Calculated properties

Crystal & Symmetry & System & Functional & Remark & Result \\
\hline
Ba3Ga2Ge2 & Immm & - & OFR2 & - & volume 30 Å³ per atom \\
CrCo2Sn & Fm-3m & - & vdW-DF-cx & - & magnetic moment 1.0 μB per atom \\
Ti2FePtCo2Al2 & P-4m2 & - & SevenNet-l3i5 (machine-learned potential) & without LO-TO splitting & highest zone-center phonon 373 cm⁻¹ \\
RuIrO4 & Cmmm & [010] axis strained by +3%, remaining dimensions unchanged & OFR2 & - & calculated band gap 0.0 eV \\
Co3Au2AgPb2 & Amm2 & - & PET-OMat-S (machine-learned potential) & - & formation energy 0.3 eV per atom \\
GdCu2 & Imma & - & DFT-PBEsol & - & magnetic moment 2.4 μB per atom \\
Fe2TeSeS2 & Pm & - & LAK & - & calculated band gap 0.0 eV \\
Cs2HgSe2 & C2/m & - & AM05 & doubtful: it includes the strain energy of another functional's geometry & formation energy -1.0 eV per atom \\